{"formula": "U2Ni2Sn", "sg": "P4/mbm", "case": "(100) surface, 10.0 Å film", "xc": "DFT-r2SCAN", "remark": "doubtful: the cell isn't fully relaxed", "surface energy [J/m²]": 1.43}
{"formula": "La2Ni2Zn(100) surface", "sg": "Immm", "case": "8.6-Å-thick slab", "xc": "DFT-PBEsol", "surface energy [J/m²]": 1.16}
{"formula": "Y4PtIn3(110) surface", "sg": "P4/mmm", "case": "7.5-Å-thick slab", "xc": "DFT-PBEsol", "surface energy [J/m²]": 1.06}
{"formula": "MoCu4", "sg": "I4/mmm", "case": "(110) surface, 7.2 Å film", "xc": "DFT-PBEsol", "surface energy [J/m²]": 2.14}
{"formula": "Ga2PAs(010) surface", "sg": "P21/m", "case": "13.7-Å-thick slab", "xc": "PET-OMAD-S (machine-learned potential)", "surface energy [J/m²]": 0.75}
{"formula": "Y3Sc2InN6(100) surface", "sg": "C2/m", "case": "15.0-Å-thick slab", "xc": "DFT-r2SCAN", "surface energy [J/m²]": 2.56}
{"formula": "Mg6Ir2Rh(0001) surface", "sg": "P-3m1", "case": "8.4-Å-thick slab", "xc": "DFT-HSE06", "remark": "doubtful: it includes the strain energy of another functional's geometry", "surface energy [J/m²]": 1.18}
{"formula": "WCr(110) surface", "sg": "Pm-3m", "case": "6.4-Å-thick slab", "xc": "DFT-r2SCAN", "surface energy [J/m²]": 3.61}